DFT results

Formula  System  Method  Remark  ¹⁷O NMR quadrupolar coupling parameter C_Q [MHz]
a-InGaZnO4 (cooling rate 3 K/ps)  O atom (bonded to 2 In, 1 Ga and 1 Zn; 3.67 Å from the defect) at an O vacancy holding one H (charge -1; as H on metal; the missing O was bonded to 2 In and 1 Zn; nearest metals In at 1.8 Å, In at 1.8 Å, Zn at 2.0 Å, Ga at 3.0 Å and Ga at 3.4 Å)  HSE06 on r2SCAN geometries  such values missed their lab check; a learned potential made the glass; metals trap two of the electrons, and in HSE06 such forms are almost never as stable as charge +1  3.12